Computed values

At the r²SCAN level, a Zn atom (bonded to 4 O; 3.31 Å from the defect) at an O vacancy (charge +2; the missing O was bonded to 2 In and 1 Ga; nearest metals In at 2.5 Å, In at 2.6 Å, Ga at 2.6 Å, Ga at 3.2 Å and Zn at 3.2 Å) in amorphous InGaZnO4 (cooled at 3 K/ps) (remark: not checked against measurements; a learned potential made the glass; without the cell's charged background, about 0.2 eV higher per unit of positive charge; with the core hole its sign may differ) shows an initial-state Zn 1s binding-energy shift (relative to its element's mean in the defect-free film) of 0.12 eV and an initial-state Zn 1s binding-energy shift (relative to the same atom without the defect) of 0.10 eV.